Rb3Ca2SnCl9 (P-3m1) was studied in r2SCAN+rVV10, where its effective mass of electrons equals 0.93 m0.
K2IBr (R-3m) was studied in r2SCAN+rVV10, where its effective mass of electrons equals 0.37 m0.
K2ZnBr4 (P21/m) was studied in r2SCAN+rVV10, where its effective mass of electrons equals 0.40 m0.
Rb3(B12H12)I (R-3m) was studied in r²SCAN, where its effective mass of electrons equals 0.43 m0.
K6Po2Se (Immm) was studied in r2SCAN+rVV10, where its effective mass of electrons equals 0.29 m0.
Within r²SCAN, CmBS3 (Pna2_1) is found to have an effective mass of electrons of 3.40 m0.
Within r2SCAN+rVV10, Tl2MgNpS4 (P2/m) is found to have an effective mass of electrons of 4.50 m0.
orthorhombic ZnSnN2 (Pna21) was studied in r²SCAN, where its effective mass of electrons equals 0.08 m0.